First-principles data

At the optB86b-vdW on r2SCAN geometries level, dissolved Na in trigonal Nb2N (space group P-31m) (element-rich limits at μi = μi(pure element) or where a vacancy formation energy reaches zero, other compounds neglected) (remark: the same calculation in r2SCAN missed its lab check) shows an activation energy for Nb-vacancy-mediated diffusion at equilibrium under Nb-rich conditions, referenced to the most stable site of 6.28 eV and an activation energy for Nb-vacancy-mediated diffusion at equilibrium under N-rich conditions, referenced to the most stable site of 4.71 eV.